Computed values

Formula & System & Method & Remark & Initial-state In 1s binding-energy shift (relative to its element's mean in the defect-free film) [eV] & Initial-state In 1s binding-energy shift (relative to the same atom without the defect) [eV] \\
\hline
amorphous InGaZnO4 of low density (5.53 g/cm³) & In atom (neighbours O at 2.12, 2.17, 2.19, 2.24, 2.24 and 2.25 Å; nearest metal In at 3.19 Å; 2.73 Å from the defect) at interstitial H (charge +1; as a hydroxyl; nearest metals In at 2.7 Å, In at 2.7 Å, Ga at 2.9 Å, In at 3.6 Å and Ga at 4.0 Å) & DFT (r2SCAN) & not checked against measurements; a learned potential made the glass; without the cell's charged background, about 0.2 eV higher per unit of positive charge; with the core hole its sign may differ & 0.08 & 0.17 \\